Simulation summary

We ran r2SCAN+rVV10 on wurtzite Al0.75Sc0.25N with Lu on 12.5% of the cation sites (stress-free, one quasi-random Al30Sc12Lu6N48 cell) and found that its mean BEC of Al perpendicular to c is 2.64 e, its average Born effective charge of Al, ∥ c is 2.77 e, its mean BEC of Lu perpendicular to c is 2.83 e, its average Born effective charge of Lu, ∥ c is 3.18 e, its mean BEC of Sc perpendicular to c is 3.02 e and its average Born effective charge of Sc, ∥ c is 3.31 e. When the MoBr(CO)2 + Br⁺ + 2e⁻ channel in the electron ionization of gas-phase MoBr2(CO)2 is calculated with r2SCAN-D4//ωB97X-D3(BJ) (remark: not checked against measurements; a ground state's spin is unsure), the E_th (thermochemical, 0 K) is 15.47 eV. We ran harmonic transition-state theory on r2SCAN+rVV10//rev-vdW-DF2 on the surface reaction MoO(OH)Cl2(ads) → MoO(OH)Cl(ads) + Cl(ads) on the Mo/N-terminated (001) plane of β-Mo2N (remark: the same calculation in rev-vdW-DF2 missed its lab check on barriers) and found that its log10 of the rate constant of the forward reaction in s⁻¹ at 200 °C is 7.9, its log10 of the rate constant of the forward reaction in s⁻¹ at 300 °C is 8.8, its log10 of the rate constant of the forward reaction in s⁻¹ at 400 °C is 9.5 and its log10 of the reverse reaction rate per site in s⁻¹ at unit coverages and 300 °C is 8.7. When the Hf_Si defect in beta-Si3N4 (electrically neutral) is calculated with r2SCAN, the smallest eigenvalue of the on-site force-constant matrix of Hf is 29.1 eV/Å², the intermediate principal value of the onsite force-constant tensor Φ_ii of the hafnium atom is 36.1 eV/Å² and the on-site force constant of Hf along the stiffest direction is 43.2 eV/Å². We ran HSE06 ΔSCF on r2SCAN geometries on N_C-Al_C in cubic C [Fd-3m] (charge 0, atom: C with 3 C at 1.50 to 1.51 Å and 1 Al at 1.76 Å, 1.8 Å from the defect) (remark: such values missed their lab check) and found that its C 1s core-level binding energy shift from the defect-free crystal is -2.28 eV. When the reaction MoO2Cl2* → MoOCl2* + O* on Mo(110) precovered with 10.7 O per nm² (1.12 nm² cell) is calculated with optB88-vdW//rev-vdW-DF2 (remark: the same calculation in rev-vdW-DF2 missed its lab check on clean surfaces' barriers; the layer has a lower arrangement that the search missed; the barrier may be far too high, as the path may not begin at the reactant's lowest pose; the layer rearranges into a higher form than its reference, and a lower one may exist), the E_TS − E(gas-phase reactant) is -2.12 eV and the coverage-induced shift of the transition-state energy from its clean-surface value, both relative to the gas phase is 2.60 eV. We ran r2SCAN on a Ga atom (bonded to 4 O; 2.48 Å from the defect) at an O vacancy (charge +2; the missing O was bonded to 1 In and 2 Ga; nearest metals In at 2.3 Å, Ga at 2.5 Å, Zn at 2.9 Å, Ga at 3.1 Å and Ga at 3.5 Å) in amorphous InGaZnO4 with a low mass density of 5.53 g cm⁻³ (remark: not checked against measurements; a learned potential made the glass; without the cell's charged background, about 0.2 eV higher per unit of positive charge; with the core hole its sign may differ) and found that its initial-state ΔBE(Ga 1s) vs. the Ga mean in the defect-free film is 0.18 eV and its change in the atom's initial-state Ga 1s binding energy on introducing the defect is 0.25 eV. When a surface Ni atom (bonded to 4 Si, and to Se of the adsorbate; 0.2 Å above the adsorbate-free surface's top heavy atom) beside intact adsorbed H2Se on clean NiSi(010) slab (Miller indices referred to the Pnma cell with b shortest) (adsorbed at an areal density of 0.89/nm²) is calculated with r2SCAN ΔSCF on r2SCAN+rVV10 geometries (remark: its lab check passed, but had no case like this; the thin slab distorts; the surface is metastable, as it has a lower form; at best metastable, as a reacted form is lower), the XPS chemical shift of Ni 2p3/2 from the substrate component is -0.70 eV, the initial-state Ni 2p3/2 chemical shift referenced to the substrate signal is -0.68 eV and the final-state relaxation term in BE(Ni 2p3/2) − BE(substrate Ni 2p3/2) is -0.02 eV. We ran RPBE + transition-state theory with a kT/h prefactor on an O vacancy near the interface of amorphous HfO2 on amorphous Al2O3 (1.9 Å into the amorphous HfO2 from interface 1, total charge 0, reaction: the O vacancy + H2 → 2 H on its cations) (remark: one path at one site in one model; not checked against measurements) and found that its common logarithm of the zero-point-corrected back-reaction rate in s⁻¹ at 125 °C is -2.2 and its common logarithm of the zero-point-corrected back-reaction rate in s⁻¹ at 400 °C is 4.2. When bond scission in Si3H8* yielding SiH3SiH2SiH2* + H* on Si-terminated TiSi(210) (axes chosen so that b < c < a) is calculated with rev-vdW-DF2 (remark: this method missed its lab check; an adsorbate has partly split; it probably has a faster way to split), the intrinsic activation energy of the surface step, from the adsorbed reactant is 0.13 eV. We ran RPBE-D3//r2SCAN+rVV10 on AlMe3 adsorbed on bare tetragonal SrTiO3(001), TiO2-ended (molecular adsorption, coverage 0.83 nm⁻²) (remark: not checked against measurements; the real surface's reconstruction is left out; counts from the monomer, though the vapour can be largely dimers; at best metastable, as a reacted form is lower in r2SCAN+rVV10) and found that its adsorption energy (negative if bound) is -2.05 eV. We ran r2SCAN+rVV10 on dichlorodimethylsilane adsorbed on amorphous SiO2 with 4.1 OH per nm² (1.45 nm² cell) (remark: not checked against measurements; one patch of a glass that a learned potential made; the slab has a lower form) and found that its molecular adsorption energy (negative if bound) is -0.78 eV. When SiICH2CHCH2* decomposition to CH2CHCH2* + SiI* on an Ni-terminated δ-Ni2Si(100) slab with axes labelled so that b < a < c is calculated with harmonic transition-state theory on optB88-vdW//rev-vdW-DF2 (remark: the same calculation in rev-vdW-DF2 missed its lab check on barriers; the saddle has no imaginary mode on a rigid slab; an earlier saddle may be higher), the log10 of the rate constant of the forward reaction in s⁻¹ at 200 °C is 6.0, the log10 of the rate constant of the forward reaction in s⁻¹ at 300 °C is 7.3 and the log10 of the rate constant of the forward reaction in s⁻¹ at 400 °C is 8.2. We ran r2SCAN on NiAs-type IrSn (remark: not checked against measurements) and found that its PDOS_Ir-s(E_F)/ΣPDOS(E_F) is 4 %, its Ir p-orbital share of the PDOS at E_F is 2 %, its Ir d-orbital share of the PDOS at E_F is 55 %, its PDOS_Sn-s(E_F)/ΣPDOS(E_F) is 7 %, its Sn p-orbital share of the PDOS at E_F is 31 % and its Sn d-orbital share of the PDOS at E_F is 1 %. When cubic Ir [Fm-3m] (pure shear stress on the (110) plane in the [1-10] direction) is calculated with r2SCAN (remark: past the first instability in r2SCAN), the smallest iridium–iridium separation at maximum stress between atoms that were neighbours at zero strain is 2.6 Å and the longest Ir–Ir bond length at peak stress (bonds as defined in the unstrained crystal) is 2.97 Å. We ran r2SCAN+rVV10 on the reaction N-H* + Si2Cl6 → N-Si(SiCl3)Cl2* + HCl (first ligand exchange; SiCl3 = trichlorosilyl) on Si(100)-(2×1):NH2,H (1 NH2 + 1 H per dimer, all NH2 on one side of the row) (1.18 nm² supercell) (remark: not checked against measurements) and found that its ΔE_ads of the pre-reaction complex (negative when bound) is -0.66 eV, its reaction energy after byproduct desorption, relative to the separated reactants is -0.23 eV, its ΔE_rxn from separated reactants to products still adsorbed on the surface is -1.03 eV and its desorption energy of the gas-phase product is 0.80 eV. We ran LAK on r2SCAN geometries on an O atom (bonded to 2 In, 1 Ga and 1 Zn at 1.87 to 2.31 Å) in amorphous InGaZnO_x (In/Ga/Zn molar ratio 2/3/1) (pristine structure from quench run 1) (remark: such values missed their lab check; a learned potential made the glass) and found that its ¹⁷O quadrupole coupling constant (C_Q) is 3.04 MHz. We ran r2SCAN on monoclinic Ga2O3 [C2/m] (beta gallium oxide type, a longest, b shortest, beta = 104 deg, shear loading on (100) parallel to [011], all other strains free to relax) and found that its shear-induced dilatation at 21% shear strain is -0.3 %, its shear-induced dilatation at 21.9% shear strain is -0.1 % and its shear-induced dilatation at 22.3% shear strain is 0.0 %. When O_i-H_i in monoclinic HfZrO4 [Pc] (polar orthorhombic phase, Hf and Zr in alternate (001) planes, charge 0, spin 1/2, about C1 symmetry, nucleus: O with 1 H at 0.99 Å, 1 Hf at 2.14 Å and 2 Zr at 2.22 to 2.39 Å, part of the defect, 2.3 Å from the atom with the most spin) is calculated with HSE06 (remark: this charge is never the stable one), the ¹⁷O principal hyperfine coupling constant (smallest in magnitude) is -7.08 MHz, the oxygen-17 hyperfine interaction tensor eigenvalue with the middle absolute value is -7.44 MHz, the largest-magnitude principal value of the ¹⁷O hyperfine tensor is -16.2 MHz and the core-polarization contribution to the ¹⁷O isotropic hyperfine coupling constant is 2.12 MHz. We ran one-shot HSE06 on r2SCAN+rVV10 orbitals and geometries on an unsupported (001) nanosheet comprising 2 cationic layers of m-HfO2 (P21/c) (uncovered surfaces) (remark: not checked against measurements; it may have no barrier to the lower form; only metastable; the k-mesh can miss a band edge) and found that its ionization energy of the surface with the higher vacuum level is 7.99 eV, its lower of the two faces' vacuum levels minus the valence band edge energy is 7.97 eV, its electron affinity (E_vac − E_C), higher-E_vac face is 2.99 eV, its lower-vacuum-level-side electron affinity is 2.97 eV and its theoretical band gap E_g (counting any surface states) is 5.0 eV. We ran r2SCAN+rVV10 on monoclinic (P21/c) Hf0.5Zr0.5O2 with Y on 6.25% of the cation sites and compensating vacancies on 1.56% of the O sites (clamped to the polar phase's (001) plane at +1% biaxial strain, in its own lowest orientation, one quasi-random Hf15Zr15Y2O63 cell) (remark: not checked against measurements) and found that its shortest lattice parameter of the pseudocubic cell is 5.105 Å, its intermediate pseudocubic lattice parameter is 5.256 Å and its maximum pseudocubic lattice parameter is 5.315 Å. When the reaction TiCpCl* → Ti(Cp)* + Cl* on Al-terminated Al3Ti(110) is calculated with optB88-vdW//rev-vdW-DF2 (remark: this method puts whole depositions too far uphill), the reaction energy E_rxn, non-interacting separate adsorbates is 0.13 eV. When the etch step CF4(g) → CF3 (on 1 O) + F (on 2 In) (CF4 breaking its C-F bond) on bare bixbyite In2O3(111) (1.78 nm² cell) is calculated with RPBE//r2SCAN+rVV10 (remark: not checked against measurements), the ΔE_ads prior to reaction (< 0 when bound) is 0.16 eV and the reaction energy from separated reactants to product is -1.33 eV. When an O atom (bonded to 1 In and 2 Ga; 3.75 Å from the defect) at interstitial H (charge -1; as H on metal; nearest metals In at 1.9 Å, In at 2.0 Å, Zn at 2.8 Å, In at 2.9 Å and Ga at 3.2 Å) in amorphous InGaZnO_x (In/Ga/Zn molar ratio 1/4/1) is calculated with HSE06 on r2SCAN geometries (remark: such values missed their lab check; a learned potential made the glass; usually not the lowest form at this charge), the ¹⁷O quadrupole coupling constant (C_Q) is 5.12 MHz. We ran PBE0-D3(BJ)//ωB97X-D3(BJ) on the gas-phase dissociative electron attachment e⁻ + SnCl2(NMe3) → SnCl2⁻ + NMe3 (remark: not checked against measurements) and found that its E_th (thermochemical, 0 K) is -0.47 eV. We ran PBEsol with a finer k-mesh on r2SCAN+rVV10 geometries on (001)-oriented polar orthorhombic Hf0.5Zr0.5O2 (space group Pca2_1) between short-circuited titanium-terminated TiN(111) electrodes (8 cation layers thick, ordered alloy, rock-salt TiN strained to match the film, abrupt interfaces, single domain, polarization referenced to cubic fluorite, 1/6 extra O per outermost cation at the top interface, polarization pointing toward that interface) (remark: not checked against measurements; the reference film became distorted at an interface; includes any change in the interface's reconstruction) and found that its energy of the oxidized interface relative to the stoichiometric one (uncorrected, referenced to O2 at 0 K) is -5.17 eV per O added. When H interstitial in amorphous In-Ga-Zn-O (In:Ga:Zn = 1:3:2) (mean over sites, Fermi level at the conduction band minimum, against ½H2) is calculated with r2SCAN (remark: a learned potential made the glass; not checked against measurements), the formation energy of the defect in the +1 charge state is -0.55 eV and the formation energy in charge state -1 (hydride configurations only for charge -1) is 1.04 eV. We ran CCSD(T)//ωB97X-D3(BJ) on the gas-phase dissociative electron attachment e⁻ + IrMeCl → IrMe + Cl⁻ (remark: not checked against measurements; a ground state's spin is unsure) and found that its E_th (thermochemical, 0 K) is -0.25 eV. When perovskite-type PbTiO3 ((001)-oriented film under 0% biaxial strain, Amm2 phase, pseudocubic axes with a ≤ b) is calculated with PBEsol (remark: not checked against measurements; the cell is polar, so this may be a frozen ferroelectric's response), the formal-charge ionic polarization is 45.7 μC/cm2. We ran ωB97M-V//ωB97X-D3(BJ) on the gas-phase dissociation AlCl(NEt2)⁺ → Al(NEt2)⁺ + Cl (remark: not checked against measurements) and found that its reaction energy for dissociation at 0 K is 4.58 eV. We ran ωB97M-V//ωB97X-D3(BJ) on the gas-phase dissociative electron attachment e⁻ + BMeI2 → BMeI⁻ + I (remark: not checked against measurements) and found that its E_th (thermochemical, 0 K) is 2.38 eV. When a Ga atom (bonded to 5 O; 3.00 Å from the defect) at interstitial H (charge +1; as a hydroxyl; nearest metals Zn at 2.6 Å, In at 2.6 Å, In at 2.8 Å, Zn at 2.8 Å and Ga at 3.0 Å) in amorphous InGaZnO_x (In/Ga/Zn molar ratio 1/1/2) is calculated with r2SCAN (remark: not checked against measurements; a learned potential made the glass; without the cell's charged background, about 0.2 eV higher per unit of positive charge; with the core hole its sign may differ), the initial-state ΔBE(Ga 1s) vs. the Ga mean in the defect-free film is -0.04 eV and the change in the atom's initial-state Ga 1s binding energy on introducing the defect is 0.17 eV.